Calculated properties

Compound & Case & Functional & Remark & Result \\
\hline
GaAs(110), with one OH on each top Ga and one H on each top As & reaction O-H* + InMe3 → O-InMe2* + CH4 (first ligand exchange), 1.35 nm² cell & r2SCAN+rVV10 & - & bond distance of the new In-O bond in the product state 2.08 Å \\
bare m-HfO$_{2}$($\bar{1}$11) surface & one impact of a neutral 25 eV C atom, incidence along the surface normal, lateral distance 0.80 Å to the O atom 1.2 Å below the top and 1.59 Å to the Hf atom 1.2 Å below the top, slab temperature 0 K & PBEsol on r2SCAN geometries & not checked against measurements; one trajectory, not a mean & ΔE$_{final}$ of the relaxed C-holding slab and everything that left it, at rest, relative to the untouched slab plus free C -4.06 eV \\